With HSE06, we obtain for La on Hf's site in HfSiO4 (I41/amd) (net spin 2 μB at charge +1 and 1 μB at charge 0) a mass-weighted displacement ΔQ between charge states +1 and 0 of 3.72 amu^½ Å and a ΔR_max between charge states +1 and 0 of 0.44 Å.
Calculations on Mg on Ga's site next to a vacancy of Ga in wurtzite GaN (P63mc) (net spin 0 μB at charge 0 and 1 μB at charge -1, in a metastable form at charge -1) with HSE06 yield a mass-weighted displacement ΔQ between charge states 0 and -1 of 2.26 amu^½ Å and a ΔR_max between charge states 0 and -1 of 0.17 Å.
With HSE06, we obtain for interstitial O near the interface of SiO2 on the polar faces of GaN (0.8 Å into the amorphous SiO2 from interface 1, the Ga face, (0001), of GaN against SiO2, bonded to 2 Ga + 1 Si at charge +1, bonded to 1 Ga + 1 Si at charge -2) (remark: one site in one model; a metastable level; the defect moves or rebonds away from this site; this method missed its lab check; includes rebonding) a mass-weighted displacement ΔQ between charge states 0 and -1 of 11.0 amu^½ Å.
Calculations on a Ga substitutional on Si adjacent to a vanadium substitutional on Si in 4H-SiC (on a hexagonal Si lattice site and a quasi-cubic Si lattice site, respectively, total spin moment 0 μB in the 0 charge state and 1 μB in the -1 charge state) with DD-r2SCAN yield a mass-weighted displacement ΔQ between charge states 0 and -1 of 0.63 amu^½ Å and a ΔR_max between charge states 0 and -1 of 0.07 Å.
With HSE06, we obtain for a Ca substitutional on Hf adjacent to an O vacancy defect (Ca_Hf–Vac_O) in m-HfO₂ (O site with Hf coordination number 3 and average bond distance 2.08 Å, supercell moment 0 μB for charge 0, 1 μB for charge -1, metastable atomic arrangement for charge -1) a mass-weighted displacement ΔQ between charge states 0 and -1 of 3.50 amu^½ Å and a ΔR_max between charge states 0 and -1 of 0.31 Å.
With DD-r2SCAN, we obtain for a Sn substitutional on Y (Sn_Y) in cubic Y₂O₃ (at the Y site with 6 O neighbors (average distance 2.28 Å), spin moment 0 μB in the -1 charge state and 1 μB in the -2 charge state) (remark: one charge is never the lowest (negative U)) a mass-weighted displacement ΔQ between charge states -1 and -2 of 5.87 amu^½ Å and a ΔR_max between charge states -1 and -2 of 0.42 Å.
Calculations on a substitutional Al impurity adjacent to a Cr interstitial defect (Al_Si–Crᵢ) in c-Si (net magnetization 4 μB (q = +1), 5 μB (q = 0)) with DD-r2SCAN yield a mass-weighted displacement ΔQ between charge states +1 and 0 of 0.99 amu^½ Å and a ΔR_max between charge states +1 and 0 of 0.06 Å.
Calculations on a substitutional Be impurity adjacent to a single vacancy (Be_C–Vac_C) in C (Fd-3m) (net magnetization 0 μB (q = 0), 1 μB (q = -1)) with DD-r2SCAN yield a mass-weighted displacement ΔQ between charge states 0 and -1 of 1.05 amu^½ Å and a ΔR_max between charge states 0 and -1 of 0.33 Å.
With HSE06, we obtain for H interstitial near the Si(001) interface with HfO₂ (0.8 Å into the amorphous HfO2 from interface 2, the lower (001) face of Si against HfO2, bonded to 1 O at charge +1, bonded to 2 Hf at charge -1) (remark: one site in one model; its depth differs with its charge; this method missed its lab check; includes rebonding) a mass-weighted displacement ΔQ between charge states +1 and -1 of 24.8 amu^½ Å.
With DD-r2SCAN, we obtain for a Fe substitutional on Zn (Fe_Zn) in wurtzite ZnO (net magnetization 5 μB (q = +1), 4 μB (q = 0)) a mass-weighted displacement ΔQ between charge states +1 and 0 of 1.43 amu^½ Å and a ΔR_max between charge states +1 and 0 of 0.13 Å.
Calculations on a Ca substitutional on Ga adjacent to a Ga vacancy defect (Ca_Ga–Vac_Ga) in β-Ga₂O₃ (first Ga site 4-coordinate by O, mean 1.84 Å, second Ga site 4-coordinate by O, mean 1.84 Å, spin-only moments 3 μB (charge +3) and 4 μB (charge +2)) with HSE06 (remark: it has rearranged away from the named sites; the same atoms are lower as another defect; the spin is unsure; one charge is never the lowest (negative U)) yield a mass-weighted displacement ΔQ between charge states +3 and +2 of 4.36 amu^½ Å and a ΔR_max between charge states +3 and +2 of 0.69 Å.
Calculations on a Sn substitutional on In adjacent to an In vacancy defect (Sn_In–Vac_In) in c-In₂O₃ (first In site 6-coordinate by O, mean 2.18 Å, second In site 6-coordinate by O, mean 2.19 Å, spin-only moments 1 μB (charge +1) and 0 μB (charge 0)) with HSE06 (remark: one charge is never the lowest (negative U)) yield a mass-weighted displacement ΔQ between charge states +1 and 0 of 3.46 amu^½ Å and a ΔR_max between charge states +1 and 0 of 0.13 Å.